DFT results

With r2SCAN+rVV10, we obtain for a surface Ta atom (bonded to 10 Ta, and to 2 C and 2 O of the adsorbate; level with the adsorbate-free surface's top heavy atom) beside the adsorbed product of the step Ru(dmbd)(CO)3 → Ru(dmbd)(CO)2* + CO* (dmbd = 2,3-dimethylbutadiene) on adsorbate-free Ta(110) (coverage 0.81 per nm²) (remark: the product may have lower forms) a smallest bond length d(Ta–Ta) of 2.81 angstrom, a d_max(Ta–Ta) of 3.30 angstrom, a Ta–C bond length to the adsorbate of 2.19 angstrom, a closest Ta–O contact distance to the adsorbate of 2.29 angstrom and a longest Ta–O bond length to the adsorbate of 2.31 angstrom.